Computed values

BaSrNF (R3m), (11-20) surface, BaSrNF-terminated, with BaSrNF beneath
functional: r2SCAN meta-GGA
shift of the outer Ba atoms toward the vacuum, relative to the slab midplane: 0.52 angstrom
shift of the outer Sr atoms toward the vacuum, relative to the slab midplane: -0.33 angstrom
shift of the outer N atoms toward the vacuum, relative to the slab midplane: -0.25 angstrom
shift of the outer F atoms toward the vacuum, relative to the slab midplane: -0.55 angstrom

LaGe5 (Immm), (103) surface, ending in LaGe5 over LaGe5
functional: r2SCAN meta-GGA
shift of the outer La atoms toward the vacuum, relative to the slab midplane: -0.16 angstrom

Magnéli phase V4O7, (001) surface, O-terminated, with V beneath
functional: r2SCAN meta-GGA
shift of the outer O atoms toward the vacuum, relative to the slab midplane: -0.05 angstrom

CeY3S6 (P21/m), (001) surface, S-terminated, with YS beneath
functional: r2SCAN meta-GGA
shift of the outer S atoms toward the vacuum, relative to the slab midplane: 0.12 angstrom

ordered Hf0.25Ti0.75N (Cmmm), (201) surface, HfTi3N4-terminated, with HfTi3N4 beneath
functional: r2SCAN meta-GGA
shift of the outer N atoms toward the vacuum, relative to the slab midplane: 0.05 angstrom
shift of the outer Ti atoms toward the vacuum, relative to the slab midplane: -0.15 angstrom
shift of the outer Hf atoms toward the vacuum, relative to the slab midplane: -0.03 angstrom

Ba8CuIn2 (C2/m), (100) surface, terminated by a half layer of Cu, with Ba beneath
functional: r2SCAN meta-GGA
shift of the outer Cu atoms toward the vacuum, relative to the slab midplane: -1.02 angstrom

Cu2ZnSiTe2Se2 (Fmm2), (100) surface, terminated by a half layer of Cu, with Se beneath
functional: r2SCAN meta-GGA
shift of the outer Cu atoms toward the vacuum, relative to the slab midplane: -0.51 angstrom

Ca5Al2Si3O14 (C2/c), (010) surface, terminated by 2 O (out of 8 O), with 6 O (out of 8 O) and Ca beneath
functional: r2SCAN meta-GGA
shift of the outer O atoms toward the vacuum, relative to the slab midplane: -0.11 angstrom

Ag2HgGeTe2S2 (C2), (100) surface, Ag-terminated, with Te beneath
functional: r²SCAN+rVV10
shift of the outer Ag atoms toward the vacuum, relative to the slab midplane: -1.17 angstrom

Zr3TiN4 (R-3m), (0001) surface, ending in half a plane of Ti over N
functional: r2SCAN meta-GGA
shift of the outer Ti atoms toward the vacuum, relative to the slab midplane: -0.32 angstrom

BaPtF6 (R-3m), (10-10) surface, F-terminated, with 2 F and BaPt beneath
functional: r2SCAN meta-GGA
shift of the outer F atoms toward the vacuum, relative to the slab midplane: -0.06 angstrom

Bi3GaS6 (Cmc21), (010) surface, ending in 2 S over S
functional: r²SCAN+rVV10
shift of the outer S atoms toward the vacuum, relative to the slab midplane: 0.06 angstrom

Ba3Si2As4 (C2/c), (001) surface, Si-terminated, with As beneath
functional: r²SCAN+rVV10
shift of the outer Si atoms toward the vacuum, relative to the slab midplane: -0.63 angstrom

AgAuCl4 (C2/c), (112) surface, Cl-terminated, with Cl beneath
functional: r²SCAN+rVV10
shift of the outer Cl atoms toward the vacuum, relative to the slab midplane: 0.14 angstrom

Te2Se (P63mc), (11-20) surface, Te2Se-terminated, with Te2Se beneath
functional: r²SCAN+rVV10
shift of the outer Se atoms toward the vacuum, relative to the slab midplane: -0.23 angstrom

C6H4Cl2CuN2S (P21/m), (001) surface, terminated by 2 H, with a half layer of C and C2H2 beneath
functional: r²SCAN+rVV10
shift of the outer H atoms toward the vacuum, relative to the slab midplane: 0.04 angstrom

Sr3Ni4Ge4 (Immm), (010) surface, Sr3Ni4Ge4-terminated, with Sr3Ni4Ge4 beneath
functional: r2SCAN meta-GGA
shift of the outer Sr atoms toward the vacuum, relative to the slab midplane: -0.05 angstrom

double perovskite NiMnIn2O6, (111) surface, terminated by 3 O, with O beneath
functional: r²SCAN+U
shift of the outer O atoms toward the vacuum, relative to the slab midplane: -0.09 angstrom

Ca3Ir(CN)3 (P63/m), (10-10) surface, N-terminated, with Ca beneath
functional: r2SCAN meta-GGA
shift of the outer N atoms toward the vacuum, relative to the slab midplane: 0.09 angstrom

CuC2S2O6F6 (P-1), (001) surface, terminated by 2 F, with F beneath
functional: r²SCAN+rVV10
shift of the outer F atoms toward the vacuum, relative to the slab midplane: 0.02 angstrom

Sr3InO (Pm-3m), (111) surface, terminated by a half layer of O, with Sr3In beneath
functional: r²SCAN+rVV10
shift of the outer O atoms toward the vacuum, relative to the slab midplane: -0.56 angstrom

CeAu4Cd2 (I4/mmm), (100) surface, ending in half a plane of CeCd2 over 2 Au
functional: r2SCAN meta-GGA
shift of the outer Ce atoms toward the vacuum, relative to the slab midplane: -0.45 angstrom
shift of the outer Cd atoms toward the vacuum, relative to the slab midplane: -0.32 angstrom

BiSbSe3 (Pnma), (001) surface, Se-terminated, with Sb beneath
functional: r²SCAN+rVV10
shift of the outer Se atoms toward the vacuum, relative to the slab midplane: 0.02 angstrom

LaAs2 (P21/c), (12-1) surface, La-terminated, with LaAs3 beneath
functional: r²SCAN+rVV10
shift of the outer La atoms toward the vacuum, relative to the slab midplane: -0.23 angstrom

Sn3GeO8 (Immm), (001) surface, ending in 2 O over Sn3GeO4
functional: r2SCAN meta-GGA
shift of the outer O atoms toward the vacuum, relative to the slab midplane: 0.04 angstrom

Al(IO3)3 (P63), (11-20) surface, terminated by a half layer of Al, with O beneath
functional: r2SCAN meta-GGA
shift of the outer Al atoms toward the vacuum, relative to the slab midplane: -1.24 angstrom

Ho5Mg24 (I-43m), (100) surface, terminated by 2 Mg, with 2 Ho beneath
functional: r2SCAN meta-GGA
shift of the outer Mg atoms toward the vacuum, relative to the slab midplane: 0.03 angstrom

Ca2ScGaTe5 (Cmc21), (100) surface, Ca2ScGaTe5-terminated, with Ca2ScGaTe5 beneath
functional: r²SCAN+rVV10
shift of the outer Ca atoms toward the vacuum, relative to the slab midplane: -0.38 angstrom
shift of the outer Sc atoms toward the vacuum, relative to the slab midplane: -0.52 angstrom
shift of the outer Ga atoms toward the vacuum, relative to the slab midplane: -0.37 angstrom

Au2SnF8 (P-1), (1-11) surface, F-terminated, with F and AuF beneath
functional: r²SCAN+rVV10
shift of the outer F atoms toward the vacuum, relative to the slab midplane: -0.23 angstrom

rhombohedral La2NiMnO6 (R-3), (11-20) surface, ending in O over O and O
functional: r²SCAN+U
shift of the outer O atoms toward the vacuum, relative to the slab midplane: -0.26 angstrom

Pb9O4Br10 (P4/n), (001) surface, ending in half a plane of Br over 5 Br
functional: r²SCAN+rVV10
shift of the outer Br atoms toward the vacuum, relative to the slab midplane: -0.20 angstrom

BaCu9Ge4 (I4/mcm), (001) surface, ending in half a plane of Ba over 2 Cu
functional: r2SCAN meta-GGA
shift of the outer Ba atoms toward the vacuum, relative to the slab midplane: -0.03 angstrom